First-principles data

Crystal & System & Functional & Remark & Result \\
\hline
hydroxylated w-ZnO(0001) with a bridging OH coverage of 5.6 nm⁻² & C atom (in C6H15InN; bonded to 3 H and N; one of 2 alike) of the adsorbed product of the step O-H* + InMe2(dmp) → O-InMe(dmp)* + CH4 (dmp = 3-dimethylaminopropyl), coverage 0.92 × 10¹⁴ cm⁻² & PBEsol ΔSCF on r²SCAN+rVV10 geometries & not checked against measurements; the slab has an unscreened polarization field; the product may have lower forms & core-level C 1s binding-energy shift (relative to C bonded to 3 H and N in gaseous InMe2(dmp)) -2.32 eV \\
β-Si₃N₄(0001) slab with 6.0 F and 6.0 NH per nm² on its surface & C atom (bonded to 3 H and C; one of 2 alike) of intact adsorbed AlMe2(OiPr), coverage 0.67 × 10¹⁴ cm⁻² & PBEsol ΔSCF on r²SCAN+rVV10 geometries & not checked against measurements; at best metastable, as a reacted form is lower & C 1s XPS chemical shift vs. C bonded to 3 H and one C in gaseous Me2Al(OiPr) -0.81 eV \\
fluorinated monoclinic HfO2(-111), with 18.3 F per nm² & C atom (bonded to 3 H and Si; one of 3 alike) of intact adsorbed SiMe3(OMe), coverage 0.76 per nm² & HSE06 ΔSCF on r²SCAN+rVV10 geometries & not checked against measurements; the surface is metastable, as it has a lower form; a bond of the surface opens & C 1s core-level shift referenced to C with 3 H neighbours and one Si neighbour in SiMe3(OMe) vapour 1.09 eV \\
amorphous SiO₂ terminated with 2.1 OSiMe3 and 2.1 OH per nm² & C atom (in C6H10; bonded to 2 H and 2 C; one of 2 alike) of reacted 3-hexyne (turned into C7H13 (with CH3 from the slab, on Si)), coverage 0.69 × 10¹⁴ cm⁻² & r²SCAN ΔSCF on r²SCAN+rVV10 geometries & not checked against measurements; one small patch, and a learned potential made the glass; the surface is metastable, as it has a lower form; other products may be lower & core-level C 1s binding-energy shift (relative to C bonded to 2 H and 2 C in gaseous hexyne) -1.72 eV; initial-state part of the C 1s shift (relative to C bonded to 2 H and 2 C in gaseous hexyne) -0.74 eV; final-state (screening) part of the C 1s shift (relative to C bonded to 2 H and 2 C in gaseous hexyne) -0.98 eV \\
Si(100)-(2×1) with every dimer capped by one OH and one H, the OH groups aligned on one side of the row & C atom (in a molecule with no bond to the surface; bonded to H and 2 C; one of 4 alike) of intact adsorbed benzotriazole, coverage 0.85 × 10¹⁴ cm⁻² & HSE06 ΔSCF on r²SCAN+rVV10 geometries & not checked against measurements; the surface is metastable, as it has a lower form & core-level C 1s binding-energy shift (relative to C bonded to H and 2 C in gaseous benzotriazole, a mean over 4 such atoms) -0.61 eV \\
Si0.5Ge0.5(100)-(2×1), with one H on each dimer atom & C atom (in C7H7O; bonded to H and 2 C; one of 5 alike) of reacted benzaldehyde (turned into C7H7O (with H from the slab, on Si)), coverage 0.82 per nm² & r²SCAN ΔSCF on r²SCAN+rVV10 geometries & not checked against measurements; one random arrangement of the alloy; other products may be lower & core-level C 1s binding-energy shift (relative to C bonded to H and 2 C in gaseous benzaldehyde, a mean over 5 such atoms) -1.52 eV; initial-state part of the C 1s shift (relative to C bonded to H and 2 C in gaseous benzaldehyde, a mean over 5 such atoms) -0.29 eV; final-state (screening) part of the C 1s shift (relative to C bonded to H and 2 C in gaseous benzaldehyde, a mean over 5 such atoms) -1.23 eV \\
SiO₂/4H-SiC(11-20) stack & C atom (bonded to 4 Si at 1.85 to 1.94 Å; 3.1 Å from the defect's centre; 3.8 Å into the 4H-SiC from the interface) at a C vacancy (charge +2; 6.9 Å into the 4H-SiC from the interface) in a stack & HSE06 ΔSCF & atoms' shifts narrowly missed their lab check; one small model of the interface & C 1s core-level shift (CLS) referenced to the same atom in the defect-free cell 0.94 eV \\
bare Pt(111) & C atom (bonded to 3 F and C; C-F 1.34 Å, C-C 1.53 Å) of intact adsorbed hexafluoroacetylacetone (enol), coverage 0.94 per nm² & r²SCAN ΔSCF on r²SCAN+rVV10 geometries & not checked against measurements & core-level C 1s binding-energy shift (relative to C bonded to 3 F and C in gaseous Hhfac, 1.34, 1.34, 1.34 and 1.52 Å from its heavy neighbours, after adding the adsorbate-free surface's work function) -1.94 eV; initial-state part of the C 1s shift (relative to C bonded to 3 F and C in gaseous Hhfac, 1.34, 1.34, 1.34 and 1.52 Å from its heavy neighbours, after adding the adsorbate-free surface's work function) 0.20 eV; final-state (screening) part of the C 1s shift (relative to C bonded to 3 F and C in gaseous Hhfac, 1.34, 1.34, 1.34 and 1.52 Å from its heavy neighbours, after adding the adsorbate-free surface's work function) -2.14 eV \\
hydroxyl-covered monoclinic ZrO₂(-111) with a bridging OH density of 4.5 × 10¹⁴ cm⁻² & C atom (in C11H19O2; bonded to 3 H and C; one of 6 alike) of reacted 2,2,6,6-tetramethyl-3,5-heptanedione (enol) (split into C11H19O2 (on Zr) and H (on O)), coverage 0.56 × 10¹⁴ cm⁻² & PBEsol ΔSCF on r²SCAN+rVV10 geometries & not checked against measurements; other products may be lower & core-level C 1s binding-energy shift (relative to C bonded to 3 H and C in gaseous Hthd, a mean over 6 such atoms) -0.89 eV \\
OH-terminated amorphous Al₂O₃ (7.2 OH nm⁻²) & C atom (in C11H24N3Zr; bonded to 3 H and N; one of 6 alike) of reacted ZrCp(NMe2)3 (turned into C11H24N3Zr (with H from the slab, on O)), coverage 0.45 × 10¹⁴ cm⁻² & PBEsol ΔSCF on r²SCAN+rVV10 geometries & not checked against measurements; one small patch, and a learned potential made the glass; the surface is metastable, as it has a lower form; other products may be lower & C 1s core-level shift (CLS) referenced to C with 3 H and one N as bonded neighbors in an isolated ZrCp(NMe2)3 molecule -0.07 eV \\
bare NiSi(010), in the setting Pnma, whose b is the shortest axis & C atom (bonded to O and Ni, and to Si of the surface) of intact adsorbed Ni(CO)4, coverage 0.89 per nm² & RPBE ΔSCF on r²SCAN+rVV10 geometries & not checked against measurements; the thin slab distorts; the surface is metastable, as it has a lower form; partly dissociated, with a bond stretched by over 18%; at best metastable, as a reacted form is lower & C 1s BE shift (adsorbate-free surface WF added, ref. C bound to O and Ni in Ni(CO)₄ gas) -3.66 eV \\
bare Ge(100) in the p(2×2) buckled-dimer reconstruction & C atom (bonded to H, 2 C and Co; one of 5 alike) of intact adsorbed CoCp(CO)2, coverage 0.78 × 10¹⁴ cm⁻² & HSE06 ΔSCF on r²SCAN+rVV10 geometries & not checked against measurements; less sure, as electrons probably drifted into a level that the hole pulls down & core-level C 1s binding-energy shift (relative to C bonded to H, 2 C and Co in gaseous CoCp(CO)2) -0.46 eV \\
bare Cu(111) & C atom (in C6H6N; bonded to H and 2 C; one of 4 alike) of the adsorbed product of the step aniline → NHPh* + H* (aniline dissociates at a bond to H), coverage 1.14 per nm² & r²SCAN ΔSCF on r²SCAN+rVV10 geometries & not checked against measurements; the product may have lower forms & core-level C 1s binding-energy shift (relative to C bonded to H and 2 C in gaseous aniline, C-C 1.39 to 1.40 Å, after adding the adsorbate-free surface's work function) -0.83 eV; initial-state part of the C 1s shift (relative to C bonded to H and 2 C in gaseous aniline, C-C 1.39 to 1.40 Å, after adding the adsorbate-free surface's work function) 1.57 eV; final-state (screening) part of the C 1s shift (relative to C bonded to H and 2 C in gaseous aniline, C-C 1.39 to 1.40 Å, after adding the adsorbate-free surface's work function) -2.40 eV \\
adsorbate-free Mo(110) & C atom (bonded to 3 H and N; one of 3 alike) of intact adsorbed AlH3(NMe3), coverage 0.89 × 10¹⁴ cm⁻² & RPBE ΔSCF on r²SCAN+rVV10 geometries & not checked against measurements; at best metastable, as a reacted form is lower; the hole is probably overscreened in this small cell; a charge-transfer final state, so the main line may lie higher & core-level C 1s binding-energy shift (relative to C bonded to 3 H and N in gaseous AlH3(NMe3), after adding the adsorbate-free surface's work function) -0.17 eV \\
bare amorphous InGaZnO₄ substrate & C atom (bonded to 3 H and Si; C-Si 1.85 Å) of intact adsorbed SiMe3(NHSiMe3), coverage 0.86 × 10¹⁴ cm⁻² & r²SCAN ΔSCF on r²SCAN+rVV10 geometries & not checked against measurements; one small patch, and a learned potential made the glass; a bond of the surface opens & core-level C 1s binding-energy shift (relative to C bonded to 3 H and Si in gaseous SiMe3(NHSiMe3)) -0.29 eV \\
TiN(100) (clean surface) & C atom (bonded to 3 H and Al; one of 2 alike) of intact adsorbed AlHMe2, coverage 0.86 × 10¹⁴ cm⁻² & RPBE ΔSCF on r²SCAN+rVV10 geometries & not checked against measurements; the hole is probably overscreened in this small cell & core-level C 1s binding-energy shift (relative to C bonded to 3 H and Al in gaseous AlHMe2, after adding the adsorbate-free surface's work function) -2.44 eV \\
adsorbate-free Ru(0001) & C atom (in C3H9Si; bonded to 3 H and Si) of the adsorbed product of the step SiMe3(NMe2) → SiMe3* + NMe2*, coverage 0.99 × 10¹⁴ cm⁻² & RPBE ΔSCF on r²SCAN+rVV10 geometries & not checked against measurements; the product may have lower forms & core-level C 1s binding-energy shift (relative to C bonded to 3 H and Si in gaseous SiMe3(NMe2), after adding the adsorbate-free surface's work function) -1.04 eV \\
adsorbate-free W(110) & C atom (bonded to 3 H and C; C-C 1.52 Å) of intact adsorbed AlEt3, coverage 0.88 × 10¹⁴ cm⁻² & r²SCAN ΔSCF on r²SCAN+rVV10 geometries & not checked against measurements; at best metastable, as a reacted form is lower & core-level C 1s binding-energy shift (relative to C bonded to 3 H and C in gaseous AlEt3, after adding the adsorbate-free surface's work function) -0.79 eV; initial-state part of the C 1s shift (relative to C bonded to 3 H and C in gaseous AlEt3, after adding the adsorbate-free surface's work function) 1.88 eV; final-state (screening) part of the C 1s shift (relative to C bonded to 3 H and C in gaseous AlEt3, after adding the adsorbate-free surface's work function) -2.67 eV \\
adsorbate-free Co(0001) & C atom (bonded to O and Ru, and to 3 Co of the surface; one of 2 alike) of intact adsorbed tricarbonyl(1,3-cyclohexadiene)ruthenium, coverage 1.19 × 10¹⁴ cm⁻² & r²SCAN ΔSCF on r²SCAN+rVV10 geometries & not checked against measurements & core-level C 1s binding-energy shift (relative to C bonded to O and Ru in gaseous Ru(chd)(CO)3, after adding the adsorbate-free surface's work function) -2.79 eV; initial-state part of the C 1s shift (relative to C bonded to O and Ru in gaseous Ru(chd)(CO)3, after adding the adsorbate-free surface's work function) 0.44 eV; final-state (screening) part of the C 1s shift (relative to C bonded to O and Ru in gaseous Ru(chd)(CO)3, after adding the adsorbate-free surface's work function) -3.23 eV \\